Calculated properties

Q: What does PBEsol on HSE06 geometries give for V_Al-B_Al in AlN (charge -1, spin 1, about C1 symmetry, nucleus: Al with 4 N at 1.87 to 1.93 Å, 4.55 Å from the atom with the most spin) (remark: the isotropic part lacks core polarization)?
A: The isotropic hyperfine parameter a for ²⁷Al is -10.2 MHz and the axial part b of the aluminum-27 hyperfine interaction (A∥ = A_iso + 2b) is 0.35 MHz.

Q: What does DD-PBE0 on HSE06 geometries give for La_Al-Hf_Al in sapphire (Al2O3) (charge +2, spin 1/2, about C1 symmetry, nucleus: Al with 6 O at 1.77 to 2.23 Å, 2.23 Å from the atom with the most spin) (remark: the isotropic part lacks core polarization)?
A: The isotropic hyperfine parameter a for ²⁷Al is -22.2 MHz and the axial part b of the aluminum-27 hyperfine interaction (A∥ = A_iso + 2b) is 0.38 MHz.